Simulation summary

Within r2SCAN+rVV10, K3Tl3CaBr8 in No. 166 is found to have a band centre from the valence band top (filled shells, Br 4p) of -1.50 eV. AgPb2Cl5 in C2/c was studied in r2SCAN+rVV10, where its band centre from the valence band top (filled shells, Cl 3p) equals -3.09 eV. Na2In2Te3Se in No. 5 was studied in r2SCAN+rVV10, where its band centre from the valence band top (filled shells, Te 5p) equals -1.45 eV, its electrons per atom (filled shells, Se 4p) equals 4.8 and its band centre from the valence band top (filled shells, Se 4p) equals -1.87 eV. CsPuI6 in No. 2 was studied in r2SCAN+U, where its band centre from the valence band top (filled shells, I 5p) equals -1.40 eV.